Computed values

Task: estimate the r2SCAN result for Mo_i at the interstitial-type Frank partial in silicon in Fd3̄m (Burgers vector 1/3⟨111⟩, line along ⟨110⟩, fault plane (111), core structure: 5/7 ring, with every atom fourfold, one defect per 15.4 Å of line) (remark: this method missed its lab check).
Answer: defect–dislocation binding energy at EF = EV + 0.16 eV, positive for attraction 0.76 eV and defect–dislocation binding energy at EF = EV + 0.42 eV, positive for attraction 0.76 eV

Task: estimate the PBEsol result for Zr_Mo at the 1/2⟨111⟩ edge dislocation in molybdenum in Im3̄m (Burgers vector 1/2⟨111⟩, line along ⟨112⟩, glide plane (110), one defect per 7.7 Å of line) (remark: the same calculation in r2SCAN missed its lab check in other metals).
Answer: defect–dislocation binding energy, positive for attraction 0.94 eV

Q: What does PBEsol give for Ti_Cu at the 1/2⟨110⟩ edge dislocation in copper in Fm3̄m (Burgers vector 1/2⟨110⟩, line along ⟨112⟩, glide plane (111), one defect per 8.7 Å of line) (remark: the same calculation in r2SCAN missed its lab check)?
A: The defect–dislocation binding energy, positive for attraction is 0.23 eV.

Task: estimate the r²SCAN on PBEsol geometries result for Os solute substituting for Rh at the 60° dislocation with Burgers vector 1/2⟨110⟩ in rhodium metal in Fm3̄m (Burgers vector 1/2⟨110⟩, line along ⟨110⟩, glide plane (111), one defect per 8.0 Å of line) (remark: this method missed its lab check in other metals; only the best place tried, as it's hardly bound or is repelled).
Answer: defect–dislocation binding energy, positive for attraction 0.01 eV

Task: estimate the r²SCAN on PBEsol geometries result for Pt_Al at the 1/2⟨110⟩ edge dislocation in aluminum in Fm3̄m (Burgers vector 1/2⟨110⟩, line along ⟨112⟩, glide plane (111), one defect per 9.8 Å of line) (remark: this method missed its lab check).
Answer: defect–dislocation binding energy, positive for attraction 0.26 eV

Task: estimate the HSE06 on r²SCAN geometries result for Ti_Si at the Si core of the basal-plane 90° Shockley partial dislocation in silicon carbide in P6₃mc (4H polytype, Burgers vector 1/3⟨1-100⟩, line along ⟨11-20⟩, glide plane (0001), core structure: glide set, with the double-period reconstruction, one defect per 12.3 Å of line) (remark: the same calculation in r2SCAN missed its lab check in Si).
Answer: defect–dislocation binding energy at EF = EV + 0.6 eV, positive for attraction 1.31 eV and defect–dislocation binding energy at EF = EV + 2.91 eV, positive for attraction 1.38 eV

Task: estimate the HSE06 on r²SCAN geometries result for B on C's site at the Frank partial of interstitial type in C in Fd-3m (Burgers vector 1/3⟨111⟩, line along ⟨110⟩, fault plane (111), core structure: 5/7 ring, with every atom fourfold, one defect per 10.1 Å of line) (remark: the same calculation in r2SCAN missed its lab check in Si).
Answer: defect–dislocation binding energy at EF = EV + 0.15 eV, positive for attraction 2.10 eV and defect–dislocation binding energy at EF = EV + 4.24 eV, positive for attraction 1.12 eV

Task: estimate the HSE06 on r²SCAN geometries result for substitutional As on the Ga site at the Ga-core 90° Shockley partial in gallium(III) arsenide in F4̄3m (Burgers vector 1/6⟨112⟩, line along ⟨110⟩, glide plane (111), core structure: glide set, with the double-period reconstruction, one defect per 16.0 Å of line) (remark: the same calculation in r2SCAN missed its lab check in Si; includes the potential of a charged line, which depends on the cell).
Answer: Eb to the dislocation (Eb > 0 attractive), EF at midgap, q_core = +2, q_bulk = +1 1.70 eV, binding energy to the dislocation in charge state +2 (positive = attractive) 1.88 eV and binding energy to the dislocation in charge state +1 (positive = attractive) 1.52 eV

Task: estimate the r2SCAN result for Ga-site B at a full basal ⟨a⟩ screw dislocation in gallium(III) nitride in P6₃mc (Burgers vector 1/3⟨11-20⟩, line along ⟨11-20⟩, core structure: shuffle set, in the middle of a six-membered ring, one defect per 12.7 Å of line) (remark: this method missed its lab check in Si).
Answer: binding energy to the dislocation in charge state 0 (positive = attractive) 1.39 eV

Task: estimate the PBEsol result for Rh replacing Ru at the 1/3⟨11-20⟩(0001) edge dislocation in ruthenium metal in P6₃/mmc (Burgers vector 1/3⟨11-20⟩, line along ⟨1-100⟩, glide plane (0001), one defect per 9.3 Å of line) (remark: the same calculation in r2SCAN missed its lab check in other metals).
Answer: defect–dislocation binding energy, positive for attraction 0.24 eV

Task: estimate the RPBE on PBEsol geometries result for Nb solute substituting for Ir at the 60° dislocation with Burgers vector 1/2⟨110⟩ in iridium in Fm3̄m (Burgers vector 1/2⟨110⟩, line along ⟨110⟩, glide plane (111), one defect per 8.1 Å of line) (remark: the same calculation in r2SCAN missed its lab check in other metals).
Answer: defect–dislocation binding energy, positive for attraction 0.53 eV

Q: What does r2SCAN give for substitutional Si on the In site at the In-core 30° Shockley partial in indium(III) phosphide in F4̄3m (Burgers vector 1/6⟨112⟩, line along ⟨110⟩, glide plane (111), core structure: glide set, with its core atoms paired along the line, one defect per 16.7 Å of line) (remark: this method missed its lab check in Si; includes the potential of a charged line, which depends on the cell)?
A: The defect–dislocation binding energy at EF = EV + 0.56 eV, positive for attraction is 0.71 eV and the defect–dislocation binding energy at EF = EV + 1.01 eV, positive for attraction is 0.71 eV.